Measurements on Al (Fm-3m) find a bulk modulus of 70 GPa.
Q: What does GGA-PBE give for face-centered cubic Al?
A: The bulk elastic modulus is 80 GPa.

Task: estimate the r2SCAN meta-GGA result for Pb3SiC2 in P3m1 (at 0.5 GPa).
Answer: cell length a 3.335 Å, c lattice constant 12.72 Å, crystallographic density D$_{x}$ 9.132 g/cc, ⟨d$_{NN}$⟩ 2.204 Å and Pb-site bond distance averaged over the first neighbor shell 2.590 Å

Task: estimate the GGA-PBEsol result for Co$_{2}$Cu intermetallic in P$\bar{3}$m1, trigonal (+2% isotropic strain within the (0001) plane).
Answer: magnetic moment 1.1 μB per atom

Task: estimate the GW (G₀W₀@PBE) result for magnesium zinc oxide (Mg$_{2}$ZnO$_{3}$) in P$\bar{3}$m1, trigonal (+3% strain along the [0001] axis, no transverse cell relaxation).
Answer: computed band-gap energy 4.5 eV

Task: estimate the DFT-LDA result for CoNi7Si3Ge in Pm.
Answer: density of states within about 0.4 eV of the Fermi energy 0.435 states/eV per atom

Task: estimate the GGA-PBEsol result for hafnium vanadium nitride (HfVN$_{2}$) in R$\bar{3}$m, rhombohedral.
Answer: volume per atom 10 Å^3/atom

Task: estimate the GGA-PBEsol result for yttrium cadmium selenide (Y$_{2}$CdSe$_{4}$) in P3m1, trigonal (under 1.5 GPa pressure).
Answer: effective mass of electrons 0.74 mₑ

Task: estimate the PBE0@PBE result for Au2WS4 in P-42m (+3% uniaxial strain along [110], other dimensions held).
Answer: computed band-gap energy 2.1 eV

Q: What does r²SCAN+D3(BJ) give for HfSnTe3S in Pm (+4.5% [010]/[100] shear strain) (remark: doubtful)?
A: The density of states within about 0.2 eV of the Fermi energy is 0.191 states/eV per atom.

Task: estimate the PET-OMat-S (machine-learned potential) result for HfSc2Fe in P4/mmm.
Answer: lowest ω$_{opt}$(Γ) (< 0 if imaginary) 96.76 cm-1

Q: What does PBE+D3(BJ) give for cesium copper bromide (CsCu$_{2}$Br$_{3}$) in Cmcm, orthorhombic (+0.5% [010] uniaxial strain)?
A: The effective mass of electrons is 0.33 mₑ.

As measured, unstrained ZnSnO3 (R3c) has a band gap of 3.4 eV.
Task: estimate the PBE0@PBE result for LiNbO3-type ZnSnO$_{3}$ in R3c, rhombohedral (+2% [11$\bar{2}$0] uniaxial strain).
Answer: computed smallest valence-to-conduction band gap at the same k-point 3.711 eV

Task: estimate the SevenNet-0 (machine-learned potential) result for lanthanum yttrium aluminum oxide (LaYAl$_{2}$O$_{6}$) in Imm2, orthorhombic (-4.5% [001] uniaxial strain).
Answer: volume per atom 11 Å^3/atom

Task: estimate the PET-OMat-S (machine-learned potential) result for MnCdC2O6 in R-3 (on the lattice of MnFeC2O6).
Answer: single-crystal elastic constant C44 48.51 GPa, polycrystalline Poisson's ratio ν (Hill average) 0.355, polycrystalline longitudinal sound velocity 6.613 km/s, speed of sound (shear waves, polycrystal) 3.132 km/s and Debye temperature (elastic) 479.4 K

Task: estimate the GGA-PBE result for neodymium chromium carbide (Nd$_{5}$Cr$_{2}$C$_{6}$) in R$\bar{3}$m, rhombohedral.
Answer: volume per atom 17 Å^3/atom

Task: estimate the PBE+D3(BJ) result for ScSbSeTe2 in R3m (-3% biaxial strain in the (0001) plane, other dimensions held) (remark: doubtful).
Answer: density of states within about 0.2 eV of the Fermi energy 0.052 states/eV per atom